Calculated properties

Within TM, InBAl$_{3}$Sb$_{5}$ (Imm2) (remark: doubtful: the gap is so narrow that the bands may be crossed or inverted) is found to have a calculated band gap E$_{g}$ of 0.04 eV.
Within HISS, V$_{4}$MoAl (P4/mmm) is found to have a mean atomic volume of 13.6 Å³/atom.
CsRbLi2I4 (Imm2) was studied in r2SCAN+D3(BJ)-ATM, where its electron effective mass m* equals 0.36 m_e.
Within HSE06 hybrid DFT, PdSeO$_{4}$ (C2/c) is found to have a calculated band gap E$_{g}$ of 3.31 eV.
YPt$_{2}$Ga$_{3}$ (P6/mmm) was studied in AM05, where its mean atomic volume equals 17.1 Å³/atom.
Within HSE06 hybrid DFT, MoGeO$_{2}$ (C2/m) is found to have a bulk modulus B of 159 GPa.
Mg7ZnO8 (Pmmm) was studied in PET-MAD-S 1.6 (machine-learned potential), where its lattice thermal conductivity at 300 K, averaged over x, y and z equals 19.45 W/m-K and its average lattice thermal conductivity of the isotopically pure crystal at 300 K equals 20.50 W/m-K.
Cu$_{2}$Au$_{2}$Ag (C2/c) was studied in BEEF-vdW, where its mean atomic volume equals 16.2 Å³/atom.
Within HSE06 hybrid DFT, 1T-MnSe$_{2}$ (+0.75% biaxial strain in the (0001) plane) is found to have a calculated band gap E$_{g}$ of 0.00 eV.
Within DFT (PBEsol), InAl$_{3}$Sb$_{4}$ (I$\bar{4}$2m) (+1% biaxial strain in the (100) plane) is found to have a frequency of the lowest Γ-point optical mode (negative values denote imaginary frequencies) of 53.05 cm-1.
Within AM05, Ru$_{4}$NiPdAl$_{4}$ (Amm2) is found to have a near-Fermi-level density of states (DOS, window half-width ≈ 0.4 eV) of 1.039 states/eV per atom.
Within SevenNet-0 (machine-learned potential), NbRh$_{2}$ (P6$_{3}$/mmc) is found to have a mean atomic volume of 15.6 Å³/atom.